Within rev-vdW-DF2//r2SCAN+rVV10, the reaction MoCl5 → MoCl4* + Cl* at a full inhibitor layer of butanethiol (bound by BuSH + OH* → C4H9S* + H2O; 3.0 per nm²), less one molecule per cell, on hydroxylated m-ZrO2(-111) surface (4.5 bridging OH/nm²) (A = 1.33 nm² per cell) (remark: not checked against measurements; from a constrained structure, not a true saddle; the true top may be higher) is found to have an ETS − E(separated reactants) of -0.97 eV, an activation energy from the adsorbed state of 1.08 eV and a shift of the transition-state energy by the inhibitor, inhibited less uninhibited surface, each at its best site of 1.51 eV.

Within rev-vdW-DF2//r2SCAN+rVV10, the reaction [C4H7O]* + Hf(NMe2)4 → NMe2* + [C4H7O]Hf(NMe2)3* (Hf(NMe2)4 = tetrakis(dimethylamido)hafnium) at a full inhibitor layer of butanal (bound by butanal → C4H7O* + ½ H2; 5.9 per nm²) on pristine Mo(110) (A = 1.54 nm² per cell) (remark: not checked against measurements; from a constrained structure, not a true saddle) is found to have an ETS − E(separated reactants) of 5.54 eV and an activation energy from the adsorbed state of 6.06 eV.

Within optB88-vdW//r2SCAN+rVV10, the reaction HfCp(NMe2)3 → C11H22HfN3* + H* (by C-H scission; HfCp(NMe2)3 = (cyclopentadienyl)tris(dimethylamido)hafnium) at a full inhibitor layer of HCOOH (bound by HCOOH → CHO2* + ½ H2; 7.4 per nm²) on bare W(110) (1.48 nm² cell) (remark: not checked against measurements; the inhibitors move aside, over an unknown barrier) is found to have an ETS − E(separated reactants) of 0.25 eV, an activation energy from the adsorbed state of 1.24 eV, a shift of the transition-state energy by the inhibitor, inhibited less uninhibited surface, each at its best site of 2.77 eV and a final-state energy with products adsorbed, relative to reactants at infinite separation of -0.27 eV.

The reaction Si-CH3 + HCl → Si-Cl + CH4 of one molecule with one Si-CH3 bond in organosilica glass (SiCOH) with Si:CH3 = 3:2 (model composition Si27C18O45H54) (one representative site, d(Si–C) = 1.84 Å, attacked Si bound to 3 O + 1 C, leaving C to 3 H + 1 Si, ∠Si–C–X = 107°, 112°, 113°) was studied in rev-vdW-DF2 on r2SCAN+rVV10 geometries (remark: barely checked against measurements; the glass is a bond-switching model; probably about 0.2 eV too low, to judge by coupled cluster on molecules), where its ETS (vs. free gas + empty glass) equals 1.63 eV and its E_act with respect to the molecule's most favorable state next to the bond equals 1.57 eV.